Computed values

formula & space group & functional & average Ba Bader charge [e] & average Hg Bader charge [e] \\
\hline
BaHg$_6$ & Pnma, no. 62 & r²SCAN & 1.37 & -0.23 \\